Calculated properties

formula  space group  system  method  remark  result
orthorhombic ordered Si1.5Ge0.5C  Cmc2_1  uniaxially strained by +0.5% along [100]  r2SCAN meta-GGA  -  electron effective mass 0.31 m_e
TaTi2  Fd-3m  -  rev-vdW-DF2+SOC  -  density of states within about 0.2 eV of the Fermi level 1.801 states/eV per atom; largest spin moment on one atom 0.541 μB; largest orbital moment on one atom, in size 0.027 μB
L12 AlPt3  -  ε_biax = -2% in the (111) plane  LAK  -  volume 14.8 Å³/atom
orthorhombic intermetallic NiAg3Cu4  Pmm2  -  DFT-LDA  -  density of states within about 0.2 eV of the Fermi level 0.308 states/eV per atom
tetragonal intermetallic CoRu2Ni2  I4mm  -  DFT (PBEsol)  -  density of states within about 0.2 eV of the Fermi level 1.468 states/eV per atom; spin polarisation near the Fermi level -7.77 %; largest spin moment on one atom 0.902 μB
monoclinic ordered MgSe0.5Te0.5  Cm  atomic ordering with Cm symmetry  MACE-MPA-0 (machine-learned potential)  -  bulk modulus 40 GPa
trigonal titanium vanadium indium boride TiV3In2B2  P3m1  -  RPA@r²SCAN  -  formation energy -0.30 eV/atom
Zr8FeCoZn2  I4/mmm  -  DFT (PBEsol)  -  bulk modulus 118 GPa
orthorhombic cadmium copper oxide CdCu2O3  Pmmn  -  DFT (PBEsol)  -  volume 11.7 Å³/atom
Fe7Sn  I4/mmm  -3% uniaxial strain along [001]  r2SCAN meta-GGA  -  magnetic moment 2.22 μB/atom
orthorhombic Xe  Fmmm  -  HSEsol  doubtful: it includes the strain energy of another functional's geometry  energy relative to the hcp structure 3.78 meV/atom
BaCo2Si  Pmmn  -  BLYP  -  theoretical band gap 0.00 eV